Calculated properties

We ran r²SCAN on HSE06 geometries on a defect pair of Li substituting for Zn and N substituting for O in GaInO₄Zn (P2/m) (Ga and Zn ordered in rows, charge +1, spin 1/2, on the O site with 2 Ga and 2 Zn at a mean 2.03 Å, about C1 symmetry, nucleus: Ga with 3 O at 1.82 to 1.84 Å and 1 N at 1.90 Å, 1.9 Å from the atom with the most spin) (remark: this charge is never the stable one) and found that its quadrupole coupling eQVzz/h of ⁶⁹Ga is 12.2 MHz and its net spin on the atom (in its Voronoi cell) is 0.000 electrons.
We ran rev-vdW-DF2//r²SCAN+rVV10 on the reaction O-H* + Hf(MeCp)2Me(OMe) → O-Hf(MeCp)Me(OMe)* + MeCpH (first ligand exchange) on hydroxylated monoclinic HfO2(-111), with 2.3 terminal OH and 2.3 bridging OH per nm² (1.31 nm² cell) (remark: not checked against measurements) and found that its adsorption energy before reaction (negative if bound) is -1.09 eV, its reaction energy (from the separated reactants to the separated products) is -1.39 eV, its reaction energy (from the separated reactants to the separated products, at the best site found) is -1.86 eV, its reaction energy (from the separated reactants to the adsorbed products, before desorption) is -1.85 eV and its desorption energy of the gaseous product is 0.46 eV.
When TiCl4 adsorbed on θ-TaN(0001), with a full layer of NH in the places of the next N (coverage 1.12 per nm², intact) is calculated with vdW-DF2 (remark: not checked against measurements; an idealized termination), the adsorption energy (negative if bound) is -0.83 eV.
When (La,Ce):Hf₀.₅Zr₀.₅O₂, tetragonal P42/nmc, 12.5% La plus 6.25% Ce cation-site substitution with compensating vacancies on 3.12% of O sites (stress-free, one quasi-random Hf13Zr13La4Ce2O62 cell) is calculated with r²SCAN+rVV10 (remark: not checked against measurements; the tetragonal cell is distorted, and is tetragonal only on average), the mean optical permittivity is 4.98.